DFT results

| crystal | system | method | remark | result |
|---|---|---|---|---|
| monoclinic (P21/c) Hf0.5Zr0.5O2 with Ba on 3.12% of the cation sites and compensating vacancies on 1.56% of the O sites | clamped to the polar phase's (001) plane at +2% biaxial strain, in its own lowest orientation, one quasi-random Zr16Hf15BaO63 cell | r²SCAN+rVV10 | - | mean Bader charge of Ba 1.54 e; mean Bader charge of Hf 2.72 e; mean Bader charge of Zr 2.68 e; mean Bader charge of O -1.35 e |
| oxygen interstitial in a-In$_{2}$O$_{3}$ | at a site where it rests at charge 0 as a peroxide ion, with O bonded to In at 2.12 Å, In at 2.20 Å, and O bonded to In at 2.17 Å, In at 2.21 Å | HISS | a learned potential made the glass; not checked against measurements, and a related check on crystals missed; a single hole may be bound too weakly; one site in one model | transition level below conduction band (0/-1) 0.05 eV; transition level below conduction band (-1/-2) 1.20 eV; transition level above valence band (0/-1) 2.95 eV; transition level above valence band (-1/-2) 1.80 eV |
| 4H-silicon carbide | As replacing Si (As$_\text{Si}$), 4H polytype, quasi-cubic (k) Si site, charge +1, no free-carrier scattering, 1e20 defects/cm³, averaged over directions | PBEsol (partly with r²SCAN force constants) + T-matrix and Boltzmann transport | the same calculation in r2SCAN missed its lab check on dopants that give free carriers; the defect's scattering is probably a little low | lattice thermal conductivity at 200 K 375 W/(m K); lattice thermal conductivity at 400 K 158 W/(m K); lattice thermal conductivity at 600 K 106 W/(m K) |
| a shorted capacitor of polar (Pca21) Hf0.5Zr0.5O2 (001) between Ti-ended TiN(111) electrodes | 8 cation planes thick, ordered alloy, rock-salt TiN strained to fit the film, abrupt single-domain model, polarization counted from cubic fluorite, polarized from bottom to top, with one O vacancy between cation planes 3 and 4 from the bottom, on a site that is threefold in the bulk, one per 79 Å², neutral cell, planes counted from the interface that the polarization points away from | r²SCAN+rVV10 | not checked against measurements; the film became distorted at an interface | defect-induced band shift relative to the Fermi level in cation plane 1 0.00 eV; defect-induced band shift relative to the Fermi level in cation plane 2 0.00 eV; defect-induced band shift relative to the Fermi level in cation plane 3 0.02 eV; defect-induced band shift relative to the Fermi level in cation plane 4 0.06 eV; defect-induced band shift relative to the Fermi level in cation plane 5 0.03 eV; defect-induced band shift relative to the Fermi level in cation plane 6 0.00 eV |
| 4-atom Cu cluster on the bare TiC(100) surface | lowest form found, unreacted with the surface | DFT (PBEsol) | the same calculation in r2SCAN+rVV10 missed its lab check | binding energy per atom against isolated adatoms (positive if bound) 0.75 eV; energy to detach one atom as an isolated adatom 1.17 eV; energy per atom relative to the bulk metal 0.70 eV; binding energy per atom against free atoms (positive if bound) 3.38 eV; energy to split into adsorbed clusters of 2 and 2 atoms 1.56 eV |
| Al(CH$_{3}$CH(CH$_{2}$)CH$_{3}$)3I(ad) → Al(CH$_{3}$CH(CH$_{2}$)CH$_{3}$)3(ad) + I(ad) on Al$_{3}$Ti(110) (Al-terminated) | - | rev-vdW-DF2 | this method puts whole depositions too far uphill | reaction energy (each species adsorbed separately) -0.12 eV |
| AlMe2Cl adsorbed on amorphous Al2O3 with 7.2 F per nm² | coverage 0.90 per nm², intact | rev-vdW-DF2//r²SCAN+rVV10 | not checked against measurements; one small patch, and a learned potential made the glass; counts from the monomer, though the vapour can be largely dimers; the surface is metastable, as it has a lower form; a bond of the surface opens | adsorption energy (negative if bound) -1.78 eV |
| gas-phase dissociation c-C4F6⁺ → C4F5⁺ (SMILES F[C]1C(F)=C(F)C1(F)F) + F | parent molecule: hexafluorocyclobutene | ωB97M-V//ωB97X-D3(BJ) | not checked against measurements | dissociation energy at 0 K 2.07 eV |